Calculated properties

## clean, stepped (001) surface of silicon (2×1, SB steps, rebonded edge), reaction SiH4(g) → SiH3* + H* (dissociative adsorption) at the two atoms of the upper terrace's last dimer (bare Si and bare Si), in-plane supercell area 4.73 nm²
r²SCAN+rVV10 results
remark: not checked against measurements; the steps were kept buckled, though a level form with spins is lower in some methods
E$_{ads}$ before reaction (negative = bound): -0.44 eV
reaction energy relative to the separated reactants: -2.14 eV

## α-cristobalite SiO$_2$(101) with 4.9 single Si-OH groups per nm², reaction O-WCl4* + GeH4 → O-WHCl3* + GeH3Cl (ligand swap with a co-reactant; following O-H* + WCl5 → O-WCl4* + HCl; the grafted W is bonded to one O and one OH of the surface), in-plane supercell area 1.63 nm²
rev-vdW-DF2//r²SCAN+rVV10 results
remark: not checked against measurements
E$_{ads}$ before reaction (negative = bound): -0.27 eV
net reaction energy including product desorption, from separated reactants to separated products: 0.49 eV
reaction energy from separated reactants to adsorbed products, before desorption: 0.12 eV
energy required to desorb the gaseous product: 0.36 eV

## otherwise hydrogen-covered silicon (001)-(2×1) surface, reaction Si2H6(g) → Si2H5* + H* (dissociative adsorption; Si2H5 goes to the Ge atom and H to the Si atom) at the two atoms of one dimer (bare Si and bare Ge), in-plane supercell area 2.36 nm²
ωB97M-V//r²SCAN+rVV10 results
remark: not checked against measurements
E$_{ads}$ before reaction (negative = bound): -0.62 eV
reaction energy relative to the separated reactants: -2.44 eV

## dimer-reconstructed clean (100) surface of germanium, p(2×2) with buckled dimers, etch step NF3(g) → F (on 1 Ge) + NF2 (on 1 Ge) (NF3 breaking its N-F bond), 1.28 nm² slab cell
HSE06-D3(BJ)//r²SCAN+rVV10 results
remark: not checked against measurements
E$_{ads}$ before reaction (negative = bound): -0.20 eV
reaction energy from the separated reactants to the product: -3.04 eV